Calculations on NH-precovered Ru(0001) (9.8 NH per nm²) with adsorbed (CH3)2NNH2 (in-plane cell area 1.02 nm²) with r2SCAN+rVV10//rev-vdW-DF2 (remark: the same calculation in rev-vdW-DF2 missed its lab check on clean surfaces) yield an E_ads (negative if bound) of -0.74 eV.